Task: estimate the r2SCAN with spin-orbit coupling result for KTa2Se4 (Imm2, No. 44).
Answer: average spin splitting at the Fermi level (r2SCAN) 155 meV

Q: What does r2SCAN with spin-orbit coupling give for InTa2Se4 (Imm2, No. 44)?
A: The average spin splitting at the Fermi level (r2SCAN) is 159 meV.

Task: estimate the r2SCAN with spin-orbit coupling result for TaW2S6 (Cm).
Answer: average spin splitting at the Fermi level (r2SCAN) 178 meV

Q: What does r2SCAN with spin-orbit coupling give for MgPtGe (F-43m)?
A: The average spin splitting at the Fermi level (r2SCAN) is 227 meV.

Task: estimate the r2SCAN with spin-orbit coupling result for half-Heusler MgPdSb.
Answer: average spin splitting at the Fermi level (r2SCAN) 34 meV

Task: estimate the r2SCAN with spin-orbit coupling result for CsAu3Ge (P4mm, No. 99).
Answer: average spin splitting at the Fermi level (r2SCAN) 116 meV

Task: estimate the r2SCAN with spin-orbit coupling result for InTaS2 (P-6m2, No. 187).
Answer: average spin splitting at the Fermi level (r2SCAN) 110 meV

Q: What does r2SCAN with spin-orbit coupling give for LuPtPb (F-43m, No. 216)?
A: The average spin splitting at the Fermi level (r2SCAN) is 112 meV.